DFT results

Within DFT (r2SCAN), BaSiB2O6 [P21/c] is found to have a ΔHf of -2.91 eV atom⁻¹.

Within r2SCAN+rVV10, rhombohedral thorium oxytelluride [R-3m] is found to have a mass per unit volume of 8.12 g/cc and an atomization energy per atom of 6.59 eV atom⁻¹. Experiment gives ThOTe (PbFCl type, P4/nmm) a density of 9.72 g/cm³ (X-ray density, X-ray diffraction).